{"formula": "Cu_W substitutional defect at the (112) symmetric [1-10]-tilt grain boundary in C11b WSi2", "case": "solute at the most compressed W site of the GB, 1 atom per 0.82 nm²", "xc": "DFT (r2SCAN)", "remark": "not checked against measurements", "segregation energy from a substitutional site in bulk WSi2 (negative if bound) [eV]": -0.52}